Computed values

wurtzite GaN [P63mc], F on N's site next to Mn on Ga's site, charge +2, spin 2, about Cs symmetry, nucleus: Ga with 4 N at 1.93 to 1.98 Å, 3.13 Å from the atom with the most spin, mean of 2 alike by r²SCAN on HSE06 geometries -> ⁶⁹Ga quadrupole coupling constant 13.0 MHz, N↑ − N↓ in the atom's Voronoi cell 0.003 electrons
beta-Ga2O3 [C2/m], Zn_Ga–S_O pair, charge 0, spin 1/2, on the Ga site with 4 O at a mean 1.84 Å and the O site with 3 Ga at a mean 1.91 Å, about Cs symmetry, nucleus: Ga with 4 O at 1.83 to 1.88 Å, 3.21 Å from the atom with the most spin, mean of 2 alike by PBEsol on HSE06 geometries (remark: this charge is never the stable one) -> ⁶⁹Ga quadrupole coupling constant 16.9 MHz, N↑ − N↓ in the atom's Voronoi cell 0.001 electrons